Task: estimate the DFT-HSE06 result for VNbWC₃ in I4mm.
Answer: N(E) within ~0.2 eV of EF 0.351 states/eV per atom, Voigt–Reuss–Hill shear modulus 216.0 GPa, E_Hill 534.1 GPa, C11 667.0 GPa, C12 257.5 GPa and C13 151.9 GPa

Task: estimate the DFT-HSE06 result for Y₂NiIn in P4/mmm.
Answer: N(E) within ~0.2 eV of EF 0.406 states/eV per atom

Q: What does MS0 give for In₂Te in Cmcm?
A: The N(E) within ~0.2 eV of EF is 0.394 states/eV per atom.

Task: estimate the DFT-r2SCAN result for Au₂SnSb in R-3m (-0.75% biaxial strain in the (11-20) plane).
Answer: N(E) within ~0.2 eV of EF 0.447 states/eV per atom, mean Fermi velocity ⟨vF⟩ 10.46 10⁵ m/s, strain energy per atom 0.785 meV/atom and half-trace of the in-plane stress tensor (compression negative) -0.800 GPa

Q: What does DFT-PBEsol give for ScIr₂Ga₄ in R-3m?
A: The N(E) within ~0.2 eV of EF is 0.458 states/eV per atom, the Voigt–Reuss–Hill shear modulus is 42.81 GPa, the E_Hill is 117.5 GPa, the C11 is 242.3 GPa, the C12 is 149.9 GPa and the C13 is 90.03 GPa.

Q: What does DFT (LDA) give for IrPtAl₄ in C2/m?
A: The N(E) within ~0.2 eV of EF is 0.260 states/eV per atom.

Task: estimate the DFT (LDA) result for AgCuIn₄ in P4/mmm.
Answer: N(E) within ~0.2 eV of EF 0.340 states/eV per atom

Task: estimate the DFT-PBEsol result for FePt5 in Cmmm.
Answer: N(E) within ~0.2 eV of EF 1.014 states/eV per atom, DOS spin polarization near EF -15.18 %, Voigt–Reuss–Hill shear modulus 95.43 GPa, E_Hill 255.9 GPa, largest single-site spin moment (m_max) 3.264 Bohr magnetons and ν (Hill average) 0.341